Computed values

formula	symmetry	case	theory	disordering temperature by a learned potential's cluster expansion, scaled to DFT [K]	temperature of full disorder by a learned potential's cluster expansion, scaled to DFT [K]	share of antisites at 1000 K by a learned potential's cluster expansion, scaled to DFT [%]	ordering energy by a learned potential's cluster expansion, scaled to DFT [meV per atom]
LaMgNi4	F-43m	pair: La Mg	PET-OMATPES scaled to r2SCAN, in a cluster expansion on structures that the potential relaxed and DFT didn't	960	1010	31.9	20